Calculated properties

Ba2Ag4ZnIn3 in P-4m2, no. 115 was studied in DFT-r2SCAN, where its 5p orbital population per Ba atom (occupied states) equals 6.0, its mean energy of the filled barium 5p states measured from the Fermi level equals -13.88 eV, its 4d orbital population per Ag atom (occupied states) equals 9.8, its mean energy of the filled silver 4d states measured from the Fermi level equals -5.01 eV, its 3d orbital population per Zn atom (occupied states) equals 10 and its mean energy of the filled zinc 3d states measured from the Fermi level equals -7.43 eV.
Sr8Pd2Au in C2/m, no. 12 was studied in DFT-r2SCAN, where its modulus of elasticity in shear equals 8.9 GPa, its Young modulus equals 23.4 GPa, its Poisson's ratio (μ) equals 0.31, its D_calc equals 4.02 g/cm^3, its B equals 20.3 GPa and its A^U equals 1.9.
CaLa2Sb2 in P4/mbm, no. 127 was studied in r2SCAN+rVV10, where its intensity reflection coefficient at 450 nm equals 41 %, its intensity reflection coefficient at 550 nm equals 36 %, its intensity reflection coefficient at 633 nm equals 37 % and its intensity reflection coefficient at 650 nm equals 36 %.
Within DFT-r2SCAN, YPtAu2 in I-4m2, no. 119 is found to have a mean atoms-in-molecules (AIM) charge on Y of 1.82 e, a mean atoms-in-molecules (AIM) charge on Pt of -0.72 e and a mean atoms-in-molecules (AIM) charge on Au of -0.55 e.
Within DFT-r2SCAN, TaMnB3 in Cmcm, no. 63 is found to have a mean Ta Bader volume of 10.9 Å3, a mean Mn Bader volume of 9.4 Å3 and a mean B Bader volume of 8.1 Å3.
Within DFT-r2SCAN, MgZn5 in Cmmm, no. 65 is found to have an absorption cross section per unit volume of a small sphere in water from 400 to 700 nm of 6.7 μm²/μm³ and an absorption cross section per unit volume of a small sphere in water from 700 to 1350 nm of 0.66 μm²/μm³.
Within DFT-r2SCAN, TiFe6Ga6 in Immm is found to have a 3d orbital population per Ti atom (occupied states) of 2.9, a mean energy of the filled titanium 3d states measured from the Fermi level of -1.69 eV, a 3d orbital population per Fe atom (occupied states) of 6.8, a mean energy of the filled iron 3d states measured from the Fermi level of -2.63 eV, a 4s orbital population per Ga atom (occupied states) of 1.2 and a mean energy of the filled gallium 4s states measured from the Fermi level of -6.82 eV.
KUO3I in P2_1/m, no. 11 was studied in r2SCAN + spin-orbit coupling, where its valence-band spin-splitting energy equals 0.00 meV, its VB spin-splitting coefficient α equals 0.00 eV Å, its SOC-induced conduction-band spin splitting equals 0.00 meV and its linear spin-splitting coefficient of the conduction band equals 0.00 eV Å.
VMo in Imma, no. 74 was studied in DFT-r2SCAN, where its width of the energy range where the principal components of Re ε differ in sign equals 0.00 eV and its mean ε2 over 800–2500 nm (interband only, no Drude term) equals 54.
C18H16CoN14O2 in P-1, no. 2 was studied in r2SCAN+rVV10, where its mean atomic volume equals 10 Å^3/atom.
Within r2SCAN+U shifted to the HSE06 gap, CeTiO3Br in C2/m, no. 12 is found to have a calculated absorption onset relative to the band gap of 0.05 eV, a direct optical absorption onset E_onset at 10 μm⁻¹ of 5.59 eV, an α_direct at λ = 589 nm of 0.00 per μm and an ideal solar cell efficiency for a 0.5 μm thick absorber with direct absorption only of 6.7 %.
Within DFT-r2SCAN, Au8Al2Ge in C2/m, no. 12 is found to have an elastic stiffness constant C46 of -3.2 GPa.
Within DFT-HSE06, Mo2O2(PO4)(P2O7) in P-1 is found to have a calculated band gap E_g of 1.4 eV.
TaPd5Zn in P4/mmm, no. 123 was studied in DFT-r2SCAN, where its mean Ta Bader volume equals 12.8 Å3, its mean Pd Bader volume equals 16.9 Å3 and its mean Zn Bader volume equals 11.6 Å3.
Within DFT-r2SCAN, NiRh2Ir in P4mm is found to have an unscreened free-carrier plasma energy ħω_p of 7.34 eV, a smallest principal value of unscreened ħω_p of 6.94 eV, a lowest bulk plasmon energy of 8.81 eV, a quasi-static Q_LSPR (−ε_1/ε_2) at 633 nm of 1.0, an α_s (opaque sample) of 19 % and a light transmittance τ_v of a 10 nm layer of 11 %.
Ba2AlSb2 in Ibam, no. 72 was studied in r2SCAN+rVV10, where its 5p orbital population per Ba atom (occupied states) equals 6.0, its mean energy of the filled barium 5p states measured from the Fermi level equals -14.57 eV, its 3p orbital population per Al atom (occupied states) equals 2.0, its 5s orbital population per Sb atom (occupied states) equals 1.6, its mean energy of the filled antimony 5s states measured from the Fermi level equals -9.67 eV and its 5p orbital population per Sb atom (occupied states) equals 4.4.